{"formula": "monoclinic Cu3Al intermetallic", "sg": "P21/m, no. 11", "case": "(010) slab, thickness t = 6.7 Å", "xc": "PBE+D3", "electron work function [eV]": 4.23}
{"formula": "monoclinic NiCu intermetallic", "sg": "C2/m, no. 12", "case": "(001) slab, thickness t = 4.2 Å", "xc": "AM05", "electron work function [eV]": 4.59}
{"formula": "HfWTe8", "sg": "P422", "case": "(100) surface, 19.8 Å film", "xc": "PBEsol", "electron work function [eV]": 4.86}
{"formula": "hexagonal Ir2GaPb intermetallic", "sg": "P-6m2, no. 187", "case": "(11-20) slab, thickness t = 7.9 Å", "xc": "PBE", "electron work function [eV]": 4.76}